* Mo(110) under 1.5% of biaxial tension: r2SCAN+rVV10 d-band center of surface-layer Mo relative to the Fermi level -0.20 eV